Calculated properties

According to DFT-PBEsol, ordered In0.5Al0.5Te in R-3m has a lattice constant a of 4.124 Å, a lattice constant c of 22.27 Å, a density of 6.028 g/cm³ and a mean distance to the nearest neighbour of 2.933 Å.
According to DFT-r2SCAN, CsKH2I4 in I422 (remark: doubtful) has a hole mass (harmonic mean over directions) of 0.922 m_e.
According to rev-vdW-DF2, TeAsBr in P3m1 has an elastic constant C13 of 15.59 GPa, an elastic constant C33 of 34.10 GPa, an elastic constant C44 of 14.43 GPa and a Poisson's ratio (Hill average) of 0.246.
According to SevenNet-0 (machine-learned potential), Hg2SnPbAs4 in I-42m (on the lattice of Hg2SnGeAs4) (remark: without LO-TO splitting) has a top optical phonon of 224 cm⁻¹.